An O atom (bonded to 1 In and 3 Zn; 3.38 Å from the defect) at an O vacancy (charge +2; the missing O was bonded to 2 Ga and 1 Zn; nearest metals Zn at 1.8 Å, Ga at 2.2 Å, Ga at 2.3 Å, Zn at 2.9 Å and Zn at 3.4 Å) in amorphous form of InGaZnO4 was studied in DFT (r2SCAN) (remark: such values missed their lab check; a learned potential made the glass), where its ¹⁷O quadrupole coupling constant (C_Q) equals -2.47 MHz and its η (EFG) equals 0.84. Within HSE06 on r2SCAN geometries, an O atom (bonded to 3 In; to 4 In without the defect; 3.65 Å from the defect) at an O vacancy (charge 0; the missing O was bonded to 3 In; nearest metals In at 1.5 Å, In at 2.0 Å, In at 2.3 Å, In at 3.4 Å and In at 3.6 Å) in amorphous form of In2O3 (remark: such values missed their lab check; a learned potential made the glass; it may ionize in a larger cell) is found to have a ¹⁷O quadrupole coupling constant (C_Q) of 4.07 MHz. An O atom (bonded to 2 In, 1 Ga and 1 Zn; 3.90 Å from the defect) at an O vacancy holding two H (charge 0; as two H on metals; the missing O was bonded to 3 In; nearest metals In at 1.9 Å, In at 2.2 Å, In at 2.3 Å, Zn at 2.9 Å and Zn at 3.2 Å) in amorphous In-Ga-Zn oxide (In:Ga:Zn = 4:2:3) was studied in HSE06 on r2SCAN geometries (remark: such values missed their lab check; a learned potential made the glass), where its ¹⁷O quadrupole coupling constant (C_Q) equals -3.16 MHz. An O atom (bonded to 2 In, 1 Ga and 1 Zn; 2.64 Å from the defect) at an O vacancy holding two H (charge +2; as one H on metal and a hydroxyl; the missing O was bonded to 3 In and 1 Ga; nearest metals Ga at 1.7 Å, In at 2.3 Å, In at 2.6 Å, In at 2.9 Å and In at 3.3 Å) in amorphous In-Ga-Zn oxide (In:Ga:Zn = 3:1:1) was studied in DFT (r2SCAN) (remark: such values missed their lab check; a learned potential made the glass), where its ¹⁷O quadrupole coupling constant (C_Q) equals 1.26 MHz and its η (EFG) equals 0.82. An O atom (bonded to 1 In and 2 Ga; 2.82 Å from the defect) at interstitial H (charge +1; as a hydroxyl; nearest metals Zn at 2.4 Å, In at 2.6 Å, In at 2.6 Å, Ga at 2.9 Å and Ga at 3.0 Å) in amorphous InGaZnO_x (In/Ga/Zn molar ratio 1/2/1) was studied in DFT (r2SCAN) (remark: such values missed their lab check; a learned potential made the glass), where its ¹⁷O quadrupole coupling constant (C_Q) equals 5.53 MHz and its η (EFG) equals 0.17. An O atom (bonded to 2 Ga and 1 Zn at 1.82 to 2.13 Å) in amorphous InGaZnO_x (In/Ga/Zn molar ratio 1/3/2) (pristine structure from quench run 1) was studied in LAK on r2SCAN geometries (remark: such values missed their lab check; a learned potential made the glass), where its ¹⁷O quadrupole coupling constant (C_Q) equals 4.54 MHz. Within DFT (r2SCAN), an O atom (bonded to 4 Zn; 3.37 Å from the defect) at interstitial H (charge -1; as a hydroxyl; nearest metals Zn at 2.5 Å, Zn at 2.5 Å, Zn at 2.5 Å, Zn at 2.6 Å and Zn at 3.1 Å) in amorphous InGaZnO_x (In/Ga/Zn molar ratio 1/1/4) (remark: such values missed their lab check; a learned potential made the glass; metals trap two of the electrons, and in HSE06 such forms are almost never as stable as charge +1; the sign means little, as η is near 1) is found to have a ¹⁷O quadrupole coupling constant (C_Q) of 2.34 MHz and a η (EFG) of 0.92. Within LAK on r2SCAN geometries, an O atom (bonded to 3 In and 1 Ga at 1.93 to 2.58 Å) in amorphous In-Ga-Zn oxide (In:Ga:Zn = 3:1:2) (defect-free, quenched sample 6) (remark: such values missed their lab check; a learned potential made the glass; the sign means little, as η is near 1) is found to have a ¹⁷O quadrupole coupling constant (C_Q) of -2.47 MHz. An O atom (bonded to 3 In and 1 Ga; 3.60 Å from the defect) at an O vacancy (charge 0; the missing O was bonded to 2 In and 1 Ga; nearest metals In at 1.8 Å, In at 2.3 Å, Ga at 3.0 Å, Ga at 3.1 Å and Ga at 3.3 Å) in amorphous In-Ga oxide (In:Ga = 1:1) was studied in HSE06 on r2SCAN geometries (remark: such values missed their lab check; a learned potential made the glass), where its ¹⁷O quadrupole coupling constant (C_Q) equals 3.36 MHz. An O atom (bonded to 2 In and 2 Zn at 1.96 to 2.15 Å) in amorphous InGaZnO_x (In/Ga/Zn molar ratio 1/1/2) (pristine structure from quench run 6) was studied in DFT (r2SCAN) (remark: such values missed their lab check; a learned potential made the glass), where its ¹⁷O quadrupole coupling constant (C_Q) equals -1.41 MHz and its η (EFG) equals 0.89. Within HSE06 on r2SCAN geometries, an O atom (bonded to 1 In and 3 Zn; 3.73 Å from the defect) at an O vacancy holding two H (charge 0; as two H on metals; the missing O was bonded to 3 In and 1 Zn; nearest metals In at 2.1 Å, Zn at 2.1 Å, In at 2.2 Å, In at 2.6 Å and Zn at 2.9 Å) in amorphous In-Zn oxide (In:Zn = 1:3) (remark: such values missed their lab check; a learned potential made the glass) is found to have a ¹⁷O quadrupole coupling constant (C_Q) of -3.37 MHz. Within DFT (r2SCAN), an O atom (bonded to 4 In; 2.51 Å from the defect) at interstitial H (charge +1; as a hydroxyl; nearest metals Zn at 2.3 Å, In at 2.6 Å, In at 2.7 Å, In at 2.9 Å and In at 2.9 Å) in amorphous In-Ga-Zn oxide (In:Ga:Zn = 2:1:1) (remark: such values missed their lab check; a learned potential made the glass) is found to have a ¹⁷O quadrupole coupling constant (C_Q) of -3.91 MHz and a η (EFG) of 0.83. Within LAK on r2SCAN geometries, an O atom (bonded to 3 Ga at 1.83 to 2.00 Å) in amorphous Ga-Zn mixed oxide with a molar Ga-to-Zn ratio of 5:1 (pristine structure from quench run 1) (remark: such values missed their lab check; a learned potential made the glass) is found to have a ¹⁷O quadrupole coupling constant (C_Q) of 3.57 MHz. Within DFT (r2SCAN), an O atom (bonded to 2 In and 2 Zn; 3.55 Å from the defect) at an O vacancy holding one H (charge +1; as H on metal; the missing O was bonded to 3 In and 1 Ga; nearest metals Ga at 1.8 Å, In at 2.4 Å, In at 2.5 Å, In at 2.5 Å and Ga at 3.6 Å) in amorphous In-Ga-Zn oxide (In:Ga:Zn = 2:1:2) (remark: such values missed their lab check; a learned potential made the glass) is found to have a ¹⁷O quadrupole coupling constant (C_Q) of 1.98 MHz and a η (EFG) of 0.86. An O atom (bonded to 2 In and 2 Ga; 3.31 Å from the defect) at interstitial H (charge -1; as a hydroxyl; nearest metals Ga at 2.3 Å, Ga at 2.5 Å, In at 2.7 Å, Ga at 2.9 Å and In at 3.1 Å) in amorphous In-Ga mixed oxide with a molar In-to-Ga ratio of 1:2 was studied in HSE06 on r2SCAN geometries (remark: such values missed their lab check; a learned potential made the glass; metals trap two of the electrons, and in HSE06 such forms are almost never as stable as charge +1), where its ¹⁷O quadrupole coupling constant (C_Q) equals -3.18 MHz. An O atom (bonded to 2 In and 2 Zn at 1.99 to 2.22 Å) in amorphous InGaZnO_x (In/Ga/Zn molar ratio 5/1/6) (pristine structure from quench run 4) was studied in HSE06 on r2SCAN geometries (remark: such values missed their lab check; a learned potential made the glass), where its ¹⁷O quadrupole coupling constant (C_Q) equals 1.48 MHz. An O atom (bonded to 3 Ga; 2.00 Å from the defect) at interstitial H (charge -1; as a hydroxyl; nearest metals Ga at 2.6 Å, Ga at 2.6 Å, Ga at 2.8 Å, Ga at 2.9 Å and Ga at 3.1 Å) in amorphous form of Ga2O3 was studied in HSE06 on r2SCAN geometries (remark: such values missed their lab check; a learned potential made the glass; metals trap two of the electrons, and in HSE06 such forms are almost never as stable as charge +1; includes a lasting rearrangement of the glass), where its ¹⁷O quadrupole coupling constant (C_Q) equals 3.71 MHz. Within HSE06 on r2SCAN geometries, an O atom (bonded to 1 In and 2 Ga at 1.84 to 2.41 Å) in amorphous InGaZnO_x (In/Ga/Zn molar ratio 2/3/1) (pristine structure from quench run 2) (remark: such values missed their lab check; a learned potential made the glass) is found to have a ¹⁷O quadrupole coupling constant (C_Q) of 4.23 MHz. An O atom (bonded to 1 In, 1 Ga and 2 Zn; 3.23 Å from the defect) at an O vacancy holding one H (charge +1; as H on metal; the missing O was bonded to 1 Ga and 3 Zn; nearest metals Ga at 1.7 Å, Zn at 2.1 Å, Zn at 2.4 Å, Zn at 2.8 Å and Zn at 3.3 Å) in amorphous InGaZnO_x (In/Ga/Zn molar ratio 1/3/6) was studied in HSE06 on r2SCAN geometries (remark: such values missed their lab check; a learned potential made the glass), where its ¹⁷O quadrupole coupling constant (C_Q) equals -3.20 MHz. An O atom (bonded to 2 In, 1 Ga and 1 Zn; 3.46 Å from the defect) at an O vacancy (charge +2; the missing O was bonded to 1 In and 2 Ga; nearest metals In at 2.2 Å, Ga at 2.7 Å, Ga at 2.8 Å, In at 3.3 Å and Ga at 3.5 Å) in amorphous InGaZnO_x (In/Ga/Zn molar ratio 1/4/1) was studied in LAK on r2SCAN geometries (remark: such values missed their lab check; a learned potential made the glass), where its ¹⁷O quadrupole coupling constant (C_Q) equals -3.68 MHz. Within DFT (r2SCAN), an O atom (bonded to 3 In; 2.99 Å from the defect) at interstitial H (charge -1; as a hydroxyl; nearest metals In at 2.4 Å, In at 2.7 Å, In at 2.7 Å, In at 2.7 Å and In at 2.8 Å) in amorphous In-Zn oxide (In:Zn = 5:1) (remark: such values missed their lab check; a learned potential made the glass; it may ionize in a larger cell; metals trap two of the electrons, and in HSE06 such forms are almost never as stable as charge +1) is found to have a ¹⁷O quadrupole coupling constant (C_Q) of 5.13 MHz and a η (EFG) of 0.29.